DFT-r2SCAN run on Co2ZrSi2 [I4/mmm, #139], (105) slab, ISPIN = 1 finished: E_surf = 2.3 J/m2
DFT-r2SCAN run on Ru2FeTa [Fm-3m, #225] finished: elastic shear modulus = 122 GPa, Young modulus = 315 GPa
DFT-r2SCAN run on Al13Mg13Li3As4Se8S20 [P-42m, #111] finished: mean atomic volume = 23 A^3/atom
a fit to the RPA's screening (on r²SCAN's bands) run on Mg2Hg8SeS9 [P-4] finished: inverse screening length = 1.19 Å⁻¹